First-principles data

formula & symmetry & system & functional & energy of formation [eV/atom] \\
\hline
hexagonal Bi3 Ni1 Tl1 & P63/mmc, No. 194 & - & r2SCAN meta-GGA & 0.10 \\
hexagonal K1 Li1 Mo1 O4 & P63, No. 173 & - & r2SCAN meta-GGA & -2.31 \\
orthorhombic Fe1 Mn1 Rb1 S3 & Pnna, No. 52 & - & r2SCAN meta-GGA & -1.05 \\
orthorhombic Li2 Pt1 Se2 & Immm, No. 71 & - & r2SCAN+rVV10 & -0.84 \\
L12 Fe3Pt & Pm-3m & no spin & DFT (PBE) & 0.12 \\
orthorhombic Ag1 Rb3 Te2 & Ibam, No. 72 & - & DFT (PBE) & -0.78 \\
monoclinic Au1 Cs2 S4 Ta1 & C2, No. 5 & - & r2SCAN+rVV10 & -1.19 \\
hexagonal Ba1 S3 Ta1 & P63/mmc, No. 194 & - & r2SCAN+rVV10 & -1.78 \\
orthorhombic Li1 Na1 O4 W1 & Cmcm, No. 63 & - & DFT (PBE) & -2.20 \\
rhombohedral Na2 O9 Os2 & R-3, No. 148 & - & r2SCAN meta-GGA & -1.16 \\
tetragonal Al1 Fe2 Ir2 & I4/mmm, No. 139 & - & r2SCAN meta-GGA & -0.52 \\
cubic Li1 O4 Tc1 & Fd-3m, No. 227 & - & r2SCAN meta-GGA & -1.74 \\